Calculated properties

Ge4TeSe3 [Pmn21], (110) surface, ending in GeSe over Ge, from the bulk band edges / HSE06 / CBM depth below vacuum 3.9 eV
SiO₂(130) slab [C2/m, no. 12], outermost layer O, subsurface Si, from the bulk band edges / HSE06 / CBM depth below vacuum 1.9 eV [experimental value: SiO2 (amorphous): electron affinity 0.9 eV (300 K, approximate)]
Be₂SnSiAs₄(101) slab [I4̄, no. 82], outermost layer Be, subsurface As and Sn, from the bulk band edges / HSE06 / CBM depth below vacuum 4.0 eV
Sr2DyCu2GaO7 [Ima2], (310) surface, ending in Cu over SrO2, from the bulk band edges / r2SCAN (remark: 4f levels left out) / CBM depth below vacuum 4.0 eV